First-principles data

melilite-type Ba₂CoSi₂O₇, (001) face, terminated by 2 Ba over 2 O, from the bulk band edges / r2SCAN+U / VBM depth below vacuum: 2.1 eV
rock-salt NaCl (space group Fm-3m), (110) surface, ending in NaCl over NaCl, from the bulk band edges / r2SCAN meta-GGA / VBM depth below vacuum: 7.0 eV [experiment: NaCl (Fm-3m): ionisation energy = 8.54 eV (photoelectric threshold)]
Sb3AsSe6 (space group P21/m), (10-1) surface, ending in Se over Sb, from the bulk band edges / HSE06 hybrid DFT / VBM depth below vacuum: 5.2 eV
orthorhombic HgBeS₂ (space group Pna2₁), (010) face, terminated by S over HgBe, from the bulk band edges / r2SCAN meta-GGA / VBM depth below vacuum: 6.2 eV
tetragonal ordered Ba₀.₅Sr₀.₅CuSF (space group P4mm), (100) face, terminated by SrCuSF over BaCuSF, from the bulk band edges / r2SCAN meta-GGA / VBM depth below vacuum: 3.6 eV
BaBi2F8 (space group C2/m), (100) surface, ending in 2 F over F, from the bulk band edges / r2SCAN meta-GGA / VBM depth below vacuum: 7.5 eV
hexagonal GaTe (space group P63/mmc), (0001) surface, ending in Te over Ga, from the bulk band edges / r2SCAN+rVV10 / VBM depth below vacuum: 4.7 eV [experiment: GaTe (C2/m): ionisation energy = 4.95 eV]
beta-MgMoO4 (space group C2/m), (001) surface, ending in O (out of MgO) over Mo, from the bulk band edges / HSE06 hybrid DFT / VBM depth below vacuum: 9.3 eV
Ag2Zr(SeO3)2F2 (space group Cmce), (021) surface, ending in half a plane of Ag2Se4 over O, from the bulk band edges / HSE06 hybrid DFT / VBM depth below vacuum: 6.7 eV
monoclinic YAgW₂O₈ (space group C2/m), (111̄) face, terminated by Ag over half a layer of O, half a layer of O and O, from the bulk band edges / r2SCAN meta-GGA / VBM depth below vacuum: 6.2 eV
K2CdSb(SH)S3 (space group P-1), (001) surface, ending in K over Sb, from the bulk band edges / HSE06 hybrid DFT / VBM depth below vacuum: 5.0 eV
monoclinic Cu₂HgSiTeS₃ (space group Cm), (111̄) face, terminated by half a layer of Hg over S, from the bulk band edges / r2SCAN meta-GGA / VBM depth below vacuum: 4.8 eV
rhombohedral Ni₂ScSbO₆ (space group R3), (112̄0) face, terminated by O over O, O and Ni₂ScSb, from the bulk band edges / r2SCAN+U / VBM depth below vacuum: 7.2 eV
orthorhombic Y₃GaS₆ (space group Cmc2₁), (110) face, terminated by S over Y, S and S, from the bulk band edges / HSE06 hybrid DFT / VBM depth below vacuum: 6.5 eV
brannerite-type magnesium metavanadate, (201̄) face, terminated by O over V, from the bulk band edges / HSE06 hybrid DFT / VBM depth below vacuum: 10.2 eV
MgCo2S4 (space group Fd-3m), (110) surface, ending in S over Co, from the bulk band edges / r2SCAN meta-GGA / VBM depth below vacuum: 6.5 eV
monoclinic Sr₂Co(BO₃)₂ (space group C2/m), (001) face, terminated by Sr over 2 O, from the bulk band edges / HSE06 hybrid DFT / VBM depth below vacuum: 4.6 eV
Na6MnO4 (space group P63mc), (10-10) surface, ending in Na over 2 Na, from the bulk band edges / HSE06 hybrid DFT / VBM depth below vacuum: 2.2 eV
orthorhombic Ba₄MnTaO₈ (space group Cmmm), (010) face, terminated by Ba₂O₂ over MnTaO₄, from the bulk band edges / HSE06 hybrid DFT / VBM depth below vacuum: 3.0 eV
tetragonal BiGa₂S₄ (space group P4/nnc), (100) face, terminated by 2 S over BiGa₂, from the bulk band edges / HSE06 hybrid DFT / VBM depth below vacuum: 7.0 eV
orthorhombic MgHg₂Se₃ (space group Imm2), (100) face, terminated by MgHg₂Se₃ over MgHg₂Se₃, from the bulk band edges / HSE06 hybrid DFT / VBM depth below vacuum: 6.1 eV
Zn3N2 (space group Ia-3), (110) surface, ending in Zn over Zn2N, from the bulk band edges / HSE06 hybrid DFT / VBM depth below vacuum: 4.6 eV
orthorhombic Ag₂GeS₃ (space group Cmc2₁), (010) face, terminated by Ag₂S over Ge, from the bulk band edges / HSE06 hybrid DFT / VBM depth below vacuum: 6.2 eV
C-type gadolinium oxide, (111) face, terminated by 3 O over 3 O and 3 O, from the bulk band edges / r2SCAN meta-GGA / VBM depth below vacuum: 5.8 eV